Calculated properties

r2SCAN ΔSCF on r2SCAN+rVV10 geometries gives an O atom (in C7H12HfNO; bonded to H and Hf, and to La of the surface; accepting an H bond from O) of the adsorbed product of the step O-Hf(C5H5)(NMe2)2* + H2O → O-Hf(C5H5)(NMe2)(OH)* + HNMe2 (earlier: HfCp(NMe2)3 binds at O-H and loses NMe2 as HNMe2) on hydroxyl-terminated hexagonal La₂O₃(0001) with a surface OH density of 10.0 nm⁻² (adsorbed at an areal density of 0.83/nm²) (remark: not checked against measurements; one of several forms of this termination; the surface is metastable, as it has a lower form; the product may have lower forms) an O 1s initial-state shift vs. O bound to 2 H in H₂O(g) of -1.58 eV.